DFT results

compound, system, theory, remark, mean lattice strain Δa/a on cell relaxation [%], c-axis strain εc for an unconstrained cell [%], fractional change in lattice spacing normal to c if the supercell were relaxed [%], linear lattice strain per unit dopant concentration [Å^3], theoretical Eg(strained) − Eg(unstrained) for the dopant-induced lattice strain alone [eV]
hexagonal ZnO (P63mc) with Ti substituting for 6.25% of the Zn atoms (2.6×10²¹ cm⁻³), "periodic array of neutral dopants, at the undoped r2SCAN lattice, site symmetry m", DFT (r2SCAN), "not checked against measurements; another form is close in energy, and other methods may prefer it", 0.506, 0.088, 0.715, 1.91, -0.015
"1.5×10²¹ cm⁻³ Pb-doped Si3Ge (P-4m2 host, Ge-site dopant fraction 12.5%)", "ordered alloy, neutral dopants in a periodic supercell, undoped r2SCAN lattice parameters", DFT (r2SCAN), not checked against measurements, 0.652, 0.675, 0.641, 4.33, 0.042